Calculated properties

[LDA] Mg3NiO4 (No. 221) (remark: not the ground state; doubtful): magnetic moment = 0.00 μB per atom